DFT results

Formula; Space group; Theory; Result
NiPd2Be3; P4/mmm; DFT (PBEsol); "calculated density 8.11 g/cm³; D(EF) 0.29 per eV per atom"
RbTlWO4; C2/c; DFT (r2SCAN); "calculated density 6.27 g/cm³; decomposition energy (negative if stable) 2 meV per atom; cohesive energy 5.23 eV atom⁻¹"